Computed values

1. SrCa3Rh [P-1, No. 2], (001) surface plane, t_film = 14.1 Å: PBEsol E_surf 0.51 J/m^2